When the (103) face of tetragonal Pr2BiO2 [I4/mmm, tetragonal] (terminated by O over Pr2Bi) is calculated with r2SCAN meta-GGA, the outward relaxation of surface O atoms relative to the slab center is -0.01 Å.
We ran r2SCAN meta-GGA on the (010) face of orthorhombic CaRh2B2 [Fddd, orthorhombic] (terminated by B over CaRh2) and found that its outward relaxation of surface B atoms relative to the slab center is -0.26 Å.